According to r²SCAN, diffusion of the F interstitial or interstitialcy along the Σ5 (310)[001] symmetric tilt grain boundary in rock-salt TiN (remark: not checked against measurements) has a defect formation energy at the boundary minus that of the same defect in bulk TiN of -5.39 eV. According to HSE06 on r2SCAN geometries, a Zn atom (with a share of the trapped electrons; neighbours O at 1.94, 2.05 and 2.23 Å; nearest metal In at 2.68 Å; 1.95 Å from the defect) at an O vacancy with one H 4.8 Å away (charge -1; as H on metal; the missing O was bonded to 1 In and 2 Zn; the metals nearest to the vacant site are In at 1.4 Å, Zn at 2.0 Å, Zn at 2.5 Å, Zn at 3.1 Å and Zn at 3.3 Å) in In-Ga-Zn oxide (amorphous, 1:1:2 metal atomic ratio) (remark: such values missed their lab check; a learned potential made the glass; metals trap two of the electrons, and in HSE06 such forms are almost never as stable as charge +1) has a ⁶⁷Zn quadrupole coupling constant (C_Q) of 27.4 MHz and an electric-field-gradient (EFG) asymmetry η of 0.75. According to rev-vdW-DF2//r2SCAN+rVV10, the reaction SiH3(NiPr2) → SiH3* + NiPr2* (dissociative adsorption) on W(110)-(2×1)-O surface (0.5 ML, threefold hollow sites) (1.13 nm² surface cell) (remark: not checked against measurements) has an energy of adsorption before reaction, with negative values for bound states of -0.98 eV, a ΔE_rxn from the separated reactants to the product of -0.10 eV and a reaction energy at the most stable site found, from separated reactants to product of -1.28 eV. According to DD-RSH-CAM, interstitial Cu in hexagonal BN (remark: a lower state may be missing; this method missed its lab check) has a most positive stable charge of 2 e and a minimum stable charge state of -1 e. At the HSE level, an O vacancy near the interface of SiO2 on the polar faces of 4H-SiC (model 3) (0.6 Å into the amorphous SiO2 from interface 2, the C face, (000-1), of 4H-SiC against SiO2, total charge 0, reaction: Si-C + HF → Si-F + H-C) (remark: one path at one site in one model; an end point may not be fully relaxed; may include a change elsewhere in the stack; not checked against measurements) shows a forward energy barrier of 2.58 eV, an energy of the transition state relative to the final state of 3.33 eV and a reaction energy of -0.76 eV. According to r2SCAN + T-matrix and Boltzmann transport, Li substituting for Ga in wurtzite GaN (neutral defect with 2 unpaired electrons, concentration 1 × 10²⁰ cm⁻³) (remark: this method missed its lab check; leaves out scattering by the defect's spin or reorientation; the change in the bonds probably reaches beyond the atoms calculated; sensitive to a small gap between the defect's levels) has a mean inverse phonon lifetime at 1 THz from the defect mass difference alone of 0.035 ns⁻¹, a mean inverse phonon lifetime at 1.5 THz from the defect mass difference alone of 0.17 ns⁻¹, a mean inverse phonon lifetime at 2 THz from the defect mass difference alone of 0.51 ns⁻¹, a mean inverse phonon lifetime at 3 THz from the defect mass difference alone of 2.3 ns⁻¹, a mean inverse phonon lifetime at 4 THz from the defect mass difference alone of 7.1 ns⁻¹ and a mean inverse phonon lifetime at 6 THz from the defect mass difference alone of 45 ns⁻¹. At the rev-vdW-DF2//r2SCAN+rVV10 level, HBr adsorbed on hydroxylated monoclinic ZrO2(-111), with 2.3 terminal OH, 2.3 bridging OH and 2.3 H2O per nm² (coverage 0.75 per nm², reacted: split into Br (on Zr) and H (on O), 1 Br-H bond opened) (remark: not checked against measurements; other products may be lower) shows a reactive adsorption energy from the gas (negative if exothermic) of -1.50 eV. At the HSE06 on r2SCAN geometries level, an O atom (bonded to 1 In and 2 Ga; 2.65 Å from the defect) at an O vacancy holding one H (charge -1; as H on metal; the missing O was bonded to 1 In, 2 Ga and 1 Zn; nearest metals Ga at 1.5 Å, Zn at 1.7 Å, In at 2.4 Å, Ga at 2.5 Å and Ga at 2.9 Å) in InGaZnO4 with an amorphous structure (remark: such values missed their lab check; a learned potential made the glass; it may ionize in a larger cell; metals trap two of the electrons, and in HSE06 such forms are almost never as stable as charge +1) shows a nuclear quadrupole coupling constant C_Q of ¹⁷O of 4.82 MHz. According to rev-vdW-DF2, oxygen interstitial in the subsurface region of Ru(10-10) (10 O adatoms per cell (14.4 nm⁻²), the most weakly bound one moved to its preferred site between 2.15 and 4.3 Å deep while the rest remain adsorbed) has a maximum displacement d_max of any host atom in response to all O in the supercell of 0.41 Å and a lattice distortion energy of the host per cell, induced by all O atoms together of 3.34 eV. According to DD-RSH-CAM, Er substituting for Si in zircon-type HfSiO4 (remark: this method missed its lab check; 4f levels left out) has a (0/1-) thermodynamic transition level above the valence band edge of 2.64 eV and a (0/1-) thermodynamic transition level below the conduction band edge of 6.25 eV. According to PBEsol ΔSCF on HSE06 geometries, a Si atom (bonded to 4 O at 1.58 to 1.63 Å; 3.0 Å from the defect's centre; 2.9 Å into the amorphous SiO2 from the interface) at an O vacancy with added F (charge +1; 5.7 Å into the amorphous SiO2 from the interface) in a stack of amorphous InGaZnO4 with an amorphous SiO2 overlayer (remark: atoms' shifts narrowly missed their lab check; one small model of the interface; the frozen core made Si's shifts 12% too large in test molecules) has a Si 2p BE shift (reference: mean peak position inside the amorphous SiO2, defect absent) of -0.06 eV, an initial-state contribution to the Si 2p core-level shift relative to the mean line position inside defect-free amorphous SiO2 of 0.03 eV and a Si 2p binding energy shift arising from final-state effects, relative to the average line inside the amorphous SiO2 in the absence of the defect of -0.09 eV. At the HSE06 (relaxed in HSE06) level, chlorine substituting for oxygen in amorphous gallium zinc oxide with Ga:Zn = 1:5 (mean over sites, E_F = E_CBM, vs. ½Cl2 and ½O2) (remark: a learned potential made the glass; not checked against measurements) shows a formation energy of the defect in the +1 charge state of 1.73 eV. At the r2SCAN on HSE06 geometries level, Hg substituting for Si in β-Si3N4 (space group P63/m) (charge -3, spin 1/2, about Cs symmetry, nucleus: N with 3 Si at 1.74 to 1.79 Å, 2.61 Å from the atom with the most spin) (remark: this charge is never the stable one) shows a ¹⁴N nuclear quadrupole coupling constant of -2.02 MHz and a Voronoi spin population of the atom of 0.089 electrons. According to ωB97M-V//r2SCAN+rVV10 with a CCSD(T) cluster correction, the reaction Ge2H6(g) + H* → GeH3* + GeH4(g) (exchange with a surface group; the molecule's Ge atom gives one of its own H atoms to the leaving group, and takes the surface's) at a surface Sn atom next to Ge on hydrogen-terminated Ge(001)-2×1 surface (2.56 nm² surface cell) (remark: not checked against measurements; the path's product lies well above the lowest) has a reaction energy from separated reactants to separated products of 0.84 eV, a product-complex energy relative to the separated reactants (products adsorbed, not yet desorbed) of 0.61 eV and a desorption energy E_des (gaseous product) of 0.22 eV. According to r²SCAN, the 11 O atoms (those within 4 Å of the defect) at interstitial H (charge -1; as H on metal; nearest metals Zn at 1.8 Å, In at 1.8 Å, In at 2.7 Å, Zn at 3.3 Å and Zn at 3.3 Å) in In-Ga-Zn oxide (amorphous, 3:2:1 metal atomic ratio) (remark: not checked against measurements; a learned potential made the glass; usually not the lowest form at this charge; without the cell's charged background, about 0.2 eV higher per unit of positive charge) has an average initial-state O 1s BE shift vs. the same atoms in the defect-free cell of -0.12 eV. According to G0W0@ωB97X-D3(BJ)//ωB97X-D3(BJ), gaseous CF3C≡CF (name: tetrafluoropropyne) (remark: not checked against measurements) has a binding energy of occupied level 7, counted from the highest, with levels of like energy grouped of 20.7 eV, a binding energy of occupied level 8, counted from the highest, with levels of like energy grouped of 21.1 eV, a binding energy of occupied level 9, counted from the highest, with levels of like energy grouped of 22.2 eV, a binding energy of occupied level 10, counted from the highest, with levels of like energy grouped of 24.4 eV, a binding energy of occupied level 11, counted from the highest, with levels of like energy grouped of 26.5 eV and a binding energy of occupied level 12, counted from the highest, with levels of like energy grouped of 38.6 eV.